First-principles data

DFT-PBEsol run on ilmenite NaBiO3 (R-3) finished: energy relative to the R-3c structure = -61.43 meV/atom
DFT-PBE run on ilmenite NbLiO3 finished: energy relative to the R-3c structure = -9.46 meV/atom
DFT-PBEsol run on cubic AlLaO3 (Pm-3m) finished: energy relative to the R-3c structure = 5.39 meV/atom